1. Sc2Rh4Pt2B in I4/mmm, neutral Rh-on-Pt antisite, 36-atom cell: DFT (PBEsol) density of states within about 0.4 eV of the Fermi level 0.638 states/eV per atom
2. W₂MgO₆ in No. 31, strontium-on-magnesium substitution, on 1 of 4 sublattice sites: hybrid DFT (HSE06) density of states within about 0.4 eV of the Fermi level 0.226 states/eV per atom
3. GaTi₂N in No. 194: BEEF-vdW density of states within about 0.4 eV of the Fermi level 0.448 states/eV per atom
4. AlPt₄La₂Si₃ in No. 21, neutral native silicon interstitial, 30 atoms per supercell: HISS density of states within about 0.4 eV of the Fermi level 0.333 states/eV per atom
5. Cu₄AuLa in No. 216, neutral lanthanum-site vacancy, 24 atoms per supercell: DFT (r2SCAN) density of states within about 0.4 eV of the Fermi level 0.444 states/eV per atom
6. ZnIr₂Y₃Mg₃ in No. 157, zirconium-on-yttrium substitution, on 1 of 9 sublattice sites: hybrid DFT (HSE06) density of states within about 0.4 eV of the Fermi level 0.557 states/eV per atom
7. Bi2O2Te in I4/mmm: HISS density of states within about 0.4 eV of the Fermi level 0.013 states/eV per atom
8. Zr₂Hf₈C₇N in No. 9, two widely spaced dopants: hybrid DFT (HSE06) density of states within about 0.4 eV of the Fermi level 0.247 states/eV per atom
9. NiNb₃ in No. 223, platinum-on-nickel substitution, on 1 of 8 sublattice sites: HSEsol density of states within about 0.4 eV of the Fermi level 0.805 states/eV per atom
10. La4SbTe7 in P-4m2, Se substituting for Te (site 2 of 5), 1 in 14: WC (remark: doubtful) density of states within about 0.4 eV of the Fermi level 0.210 states/eV per atom
11. Ge₇Sb in No. 160: hybrid DFT (HSE06) (remark: doubtful: the k-mesh, or the interpolation on it, may be too coarse) density of states within about 0.4 eV of the Fermi level 0.300 states/eV per atom
12. Cu₂Rh₃Y in No. 191, neutral copper antisite on the rhodium site, 36 atoms per supercell: hybrid DFT (HSE06) density of states within about 0.4 eV of the Fermi level 0.617 states/eV per atom
13. Sc₂S in No. 186: vdW-DF3-opt1 density of states within about 0.4 eV of the Fermi level 0.992 states/eV per atom
14. ZrVRh6 in P4/mmm, neutral Zr vacancy, 32-atom cell: optB88-vdW density of states within about 0.4 eV of the Fermi level 0.941 states/eV per atom
15. RhP3 in Im-3, neutral P vacancy, 32-atom cell: DFT (r2SCAN) density of states within about 0.4 eV of the Fermi level 0.168 states/eV per atom
16. Ag₅AuY₆ in No. 10: DFT (r2SCAN) density of states within about 0.4 eV of the Fermi level 0.644 states/eV per atom